DFT results

PBEsol ΔSCF on r²SCAN+rVV10 geometries predicts that a surface Ni atom (bonded to 4 Si, and to I of the adsorbate; 0.2 Å above the adsorbate-free surface's top heavy atom; one of 2 alike) beside reacted HfI4 (split into HfI2 (on Ni and Si), I (on Ni) and I (on Si)) on clean (010)-oriented NiSi surface (Pnma convention, b shorter than a and c) (at a coverage of 0.89/nm²) (remark: its lab check passed, but had no case like this; the thin slab distorts; the surface is metastable, as it has a lower form; its calibration, in a metal, may not carry over; other products may be lower) has a Ni 2p3/2 binding energy (referenced to the Fermi level, calibrated to one measured line) of 852.86 eV.